First-principles data

Task: estimate the r²SCAN ΔSCF on HSE06 geometries result for an O atom (bonded to 1 B at 1.33 Å and 1 Si at 1.66 Å with an angle of 136°; bonded to the added B; 0.2 Å into the Si0.75Ge0.25 from the Si0.75Ge0.25/SiO2 interface at the channel's lower face) at a Si dangling bond (backed by two Ge and one O) with B in place of the Si (charge 0; 0.9 Å into the Si0.75Ge0.25 from the Si0.75Ge0.25/SiO2 interface at the channel's lower face) in a stack of HfO2/SiO2 on strained Si0.75Ge0.25(001) lattice-matched in plane to Si (remark: atoms' shifts narrowly missed their lab check; one small model of the interface; the alloy is an ordered stand-in).
Answer: O 1s core-level shift relative to the same atom in the defect-free structure 0.52 eV

Q: What does PBEsol ΔSCF on HSE06 geometries give for an O atom (bonded to 3 Hf at 2.02 to 2.28 Å; 5.2 Å from the defect's centre; 3.2 Å into the amorphous HfO2 from the SiO2/HfO2 interface nearest the channel's lower face) at interstitial H (charge +1; 5.2 Å into the amorphous HfO2 from the SiO2/HfO2 interface nearest the channel's lower face) in a stack of film of HfO2 on SiO2-covered Si(110) (remark: atoms' shifts narrowly missed their lab check; one small model of the interface; includes a wider rearrangement of the stack; a final state kept from drawing electrons into an empty level; includes this model's interface dipole)?
A: The O 1s XPS chemical shift from the mean line inside the amorphous SiO2 on the top face of the channel in the defect-free stack is -1.24 eV, the O 1s initial-state shift relative to the mean line in the amorphous SiO2 atop the channel, without the defect is -0.04 eV and the O 1s shift, final-state (screening) part, relative to the mean line inside the defect-free amorphous SiO2 on the upper face of the channel is -1.20 eV.

Q: What does PBEsol ΔSCF on r²SCAN geometries give for an Al atom occupying a La lattice site adjacent to an O-site vacancy (AlLa–VO) in hexagonal lanthanum(III) oxide (space group P-3m1) (charge 0, on the O site with 4 La at 2.37 to 2.45 Å, atom: O with 1 Al at 1.84 Å and 3 La at 2.49 to 2.57 Å, 1.8 Å from the defect) (remark: such values missed their lab check)?
A: The O 1s core-level shift relative to the same site in the perfect crystal is 0.12 eV and the O 1s XPS chemical shift vs. the mean of all oxygen sites in the defect-free crystal is 0.25 eV.

Q: What does LAK ΔSCF on r²SCAN geometries give for an O atom (of a hydroxyl; neighbours Ga at 1.88 Å (which has 4 O), Ga at 1.91 Å (5 O); H at 0.984 Å; 0.98 Å from the defect) at interstitial H (charge +1; as a hydroxyl; nearest metals Ga at 2.6 Å, Ga at 2.6 Å, Ga at 2.7 Å, Ga at 3.1 Å and In at 3.3 Å) in amorphous In-Ga oxide (In:Ga = 1:2) (remark: a learned potential made the glass; includes a lasting rearrangement of the glass; without the cell's charged background, about 0.2 eV higher per unit of positive charge)?
A: The ΔBE(O 1s) relative to the O mean in the defect-free film is 1.73 eV.

Task: estimate the r²SCAN ΔSCF on HSE06 geometries result for an O atom (bonded to 3 Hf at 2.01 to 2.14 Å; 2.9 Å from the defect's centre; 2.4 Å into the amorphous HfO2 from the interface) at an O vacancy with added 2 H (charge 0; 0.6 Å into the amorphous HfO2 from the interface) in a stack of amorphous HfO2 film on amorphous SiO2 (remark: atoms' shifts narrowly missed their lab check; one small model of the interface; includes a wider rearrangement of the stack).
Answer: O 1s core-level shift relative to the same atom in the defect-free structure -0.15 eV

Q: What does HSE06 ΔSCF give for an added O atom (bonded to 3 In at 2.08 to 2.20 Å and 1 Zn at 2.09 Å; 3.6 Å into the amorphous InGaZnO4 from the interface) at interstitial O (charge -2; 3.6 Å into the amorphous InGaZnO4 from the interface) in a stack of amorphous SiO2 film on amorphous InGaZnO4 (remark: atoms' shifts narrowly missed their lab check; one small model of the interface; includes a wider rearrangement of the stack)?
A: The O 1s chemical shift from the average binding energy in the bulk-like region of the amorphous InGaZnO4 in the absence of the defect is -1.60 eV.

Q: What does r²SCAN ΔSCF on HSE06 geometries give for an O atom (bonded to 1 Al at 1.77 Å and 2 Hf at 2.03 to 2.17 Å; 0.2 Å into the amorphous Al2O3 from the interface) in a stack of amorphous HfO2 film on amorphous Al2O3 (remark: atoms' shifts narrowly missed their lab check; one small model of the interface)?
A: The EB − ⟨EB⟩ for O 1s (average taken inside the amorphous Al2O3) is -0.70 eV.

Task: estimate the HSE06 ΔSCF on r²SCAN geometries result for an O atom (neighbours Zn at 1.94 Å (which has 4 O), In at 2.10 Å (5 O), Zn at 2.15 Å (4 O), Zn at 2.18 Å (5 O), Zn at 2.26 Å (5 O)) in amorphous In-Zn oxide (In:Zn = 1:2) (defect-free, quenched sample 5) (remark: not checked against measurements; a learned potential made the glass).
Answer: ΔBE(O 1s) relative to the O mean in the defect-free film 0.09 eV